First-principles data

formula & space group & case & theory & result \\
\hline
Au & #225 & Au-site V impurity at the 60° dislocation (b = 1/2⟨110⟩), slip vector 1/2⟨110⟩ on (111), line sense along ⟨110⟩, one defect per 8.7 Å of dislocation length & GGA-PBEsol & distance between V and its closest neighboring atom at the core 2.78 Å; Löwdin charge on V at the dislocation core 0.22 e; local magnetic moment of V at the dislocation core (Hirshfeld partitioning) 2.15 μB; lowest-energy site to core center distance 5.5 Å; excess Voronoi volume of its most stable site in the clean dislocation core -0.7 % \\
Al & #225 & Al-site V impurity at the 60° dislocation (b = 1/2⟨110⟩), slip vector 1/2⟨110⟩ on (111), line sense along ⟨110⟩, one defect per 8.5 Å of dislocation length & GGA-PBEsol & distance between V and its closest neighboring atom at the core 2.64 Å; Löwdin charge on V at the dislocation core 0.45 e; lowest-energy site to core center distance 1.0 Å; excess Voronoi volume of its most stable site in the clean dislocation core -1.8 % \\
Nb & #229 & V solute substituting for Nb at the screw dislocation with Burgers vector 1/2⟨111⟩, Burgers vector b = 1/2⟨111⟩, ξ = ⟨111⟩, linear defect density of 1 per 8.5 Å & GGA-PBEsol & V nearest-neighbour distance in bulk 2.79 Å; net charge on the vanadium atom from Löwdin population analysis, in the bulk 0.37 e \\